hexagonal NbB2 (+1.6% biaxial strain in the (10-10) plane, other dimensions held) was studied in PET-OMAD-S (machine-learned potential), where its lowest q = 0 optical phonon frequency ν_opt (minus sign if imaginary) equals 373.2 1/cm.

Within r2SCAN, IrNiCu in I4mm (at 2.5 GPa) is found to have a lowest q = 0 optical phonon frequency ν_opt (minus sign if imaginary) of 143.2 1/cm.